crystal  space group  case  theory  result
SrYPd4Ga2  P-6m2  wavelength: 800, thickness: 10  DFT-PBEsol  lowest plasma energy ħω_p over all polarisations 3.40 eV; intermediate principal plasma energy normalized to the largest 1; reflectance (800 nm) 72 %; Q_LSP (−ε′/ε″) at 800 nm 1.32; L* 73; a* (CIE 1976 L*a*b*) 7
BaCd2Sn2  I4/mmm  wavelength: 508, thickness: 10  DFT-r2SCAN  lowest plasma energy ħω_p over all polarisations 2.80 eV; reflectance (508 nm) 55 %; Q_LSP (−ε′/ε″) at 508 nm 0.20; L* 79; a* (CIE 1976 L*a*b*) 0.00; color coordinate b* 0.00
Al2 Cu4 Pd1  I4/mmm  wavelength: 800, thickness: 10  DFT-PBEsol  lowest plasma energy ħω_p over all polarisations 6.78 eV; intermediate principal plasma energy normalized to the largest 1; reflectance (800 nm) 85 %; Q_LSP (−ε′/ε″) at 800 nm 2.20; L* 83; a* (CIE 1976 L*a*b*) 2
Au2 Sb1 Zn2  I4/mmm  wavelength: 633, thickness: 10  DFT-PBEsol  lowest plasma energy ħω_p over all polarisations 4.74 eV; intermediate principal plasma energy normalized to the largest 1; reflectance (633 nm) 70 %; Q_LSP (−ε′/ε″) at 633 nm 0.56; L* 86; a* (CIE 1976 L*a*b*) 1